Task: estimate the rev-vdW-DF2 result for the reaction CH3CH2I* → C2H5* + I* on Co(0001) (remark: the barrier may be too low, as DFT didn't follow the whole path).
Answer: d_TS(C-I), breaking bond 2.95 Å, absolute value of the transition-state imaginary frequency, frozen slab 49 cm⁻¹, net atomic Bader charges summed over the adsorbate in the transition state -0.14 e and ZPE(TS) − ZPE(reactant state) -0.12 eV